{"compound": "KMnPO₄", "space_group": "P1̄", "method": "HSE06", "calculated least direct gap [eV]": 4.76}
{"compound": "C₈H₁₆N₂O₂", "space_group": "P2₁/c", "method": "r2SCAN+rVV10", "elastic constant (C11) [GPa]": 40.2, "elastic constant (C12) [GPa]": 2.5, "elastic constant (C13) [GPa]": 3.9, "elastic constant (C22) [GPa]": 23.4, "elastic constant (C23) [GPa]": 10.4, "elastic constant (C33) [GPa]": 16.9}
{"compound": "Mg₂Ir₃Sn", "space_group": "P3̄m1", "method": "r2SCAN", "unscreened plasma energy of free electrons [eV]": 5.79, "least unscreened plasma energy over polarisations [eV]": 5.51, "lowest plasmon [eV]": 18.51, "plasmonic quality −ε1/ε2 at 633 nm": 0.01, "sunlight absorbed by an opaque piece [%]": 42, "daylight through a 10 nm film [%]": 27}
{"compound": "Fe₂TiAl", "space_group": "Fm3̄m", "method": "r2SCAN", "volume [Å³ per atom]": 12.4}